Computed values

Y2AlC [R-3m, #166]; DFT (LDA); N(E) within ~0.2 eV of EF 0.770 states/eV per atom; average Fermi velocity 2.885 10⁵ m/s
NiCo3GeSi3 [R3, #146]; DFT-PBEsol; N(E) within ~0.2 eV of EF 0.396 states/eV per atom; Hill shear modulus 104.3 GPa; polycrystalline Young's modulus (Hill) 269.8 GPa; single-crystal elastic constant C11 363.9 GPa; single-crystal elastic constant C12 145.7 GPa; single-crystal elastic constant C13 144.5 GPa
NbPt [P2/m, #10], in the NbCu lattice; DFT-HSE06; N(E) within ~0.2 eV of EF 0.378 states/eV per atom
orthorhombic VIr, under uniaxial strain of -2.4% in the [010] direction; MS2; N(E) within ~0.2 eV of EF 0.510 states/eV per atom; average Fermi velocity 3.051 10⁵ m/s
TaNbMoAu [F-43m]; PBEsol+SOC; N(E) within ~0.2 eV of EF 0.840 states/eV per atom
Pd3Cu [P63/mmc]; DFT-r2SCAN; N(E) within ~0.2 eV of EF 1.079 states/eV per atom
TiMo2Si2C5 [R3m, #160], +2% (0001) biaxial strain; DFT (LDA); N(E) within ~0.2 eV of EF 0.404 states/eV per atom; strain energy Es 10.32 meV per atom; average in-plane stress (tensile positive) 6.961 GPa
VTiSiC3 [P3m1, #156], [11-20]–[1-100] shear strain: +1.2%; WC; N(E) within ~0.2 eV of EF 0.433 states/eV per atom; strain energy Es 0.524 meV per atom; τ_shear 1.203 GPa
Hf2ZrN [Immm, #71]; DFT (LDA); N(E) within ~0.2 eV of EF 0.719 states/eV per atom; average Fermi velocity 3.115 10⁵ m/s
Ti2IrB2 [P4/mbm]; TPSS; N(E) within ~0.2 eV of EF 0.443 states/eV per atom
cubic perovskite BaNbO3, at a pressure of 5 GPa; DFT-HSE06; N(E) within ~0.2 eV of EF 0.170 states/eV per atom
CaSn2Sb [P4/mmm, #123], -4.5% (001) biaxial strain; DFT (LDA); N(E) within ~0.2 eV of EF 0.473 states/eV per atom; average in-plane stress (tensile positive) -3.908 GPa
Ni3Ge [P63/mmc, #194]; WC; N(E) within ~0.2 eV of EF 0.668 states/eV per atom
Cs3AgTe [P63/m, #176], under uniaxial strain of -1% in the [0001] direction; DFT-HSE06 (remark: doubtful); N(E) within ~0.2 eV of EF 0.309 states/eV per atom
SnPb3Ge4 [P3m1, #156]; BEEF-vdW; N(E) within ~0.2 eV of EF 0.306 states/eV per atom
La2AgSi [Pmmm, #47]; WC; N(E) within ~0.2 eV of EF 0.794 states/eV per atom; average Fermi velocity 3.325 10⁵ m/s